Computed values

When the (100) Tl₂RbF₇ surface [Cmmm, #65] (10.3 Å thick) is calculated with hybrid DFT (HSE06), the mean nearest-neighbor separation is 2.239 Å, the film thickness measured between the outermost atomic centers is 9.679 Å and the smallest interatomic separation is 2.060 Å.

We ran HISS on the (001) surface of BeP2 [C2/c] (3.7 Å film) and found that its surface energy σ is 1.57 J m-2.